Simulation summary

formula  space group  case  functional  remark  result
monoclinic In3GaTeS3  Pm  -  MACE-MPA-0+D3(BJ) (machine-learned potential)  doubtful: it relaxed to a cell whose proportions differ from the given one's by over 8%  E_form -0.48 eV atom⁻¹
CaY2Ru  -  (110) film, about 10 Å thick (on the ordered crystal's own axes), with Sr for the outermost Ca  PBEsol  -  vacuum work function 2.97 eV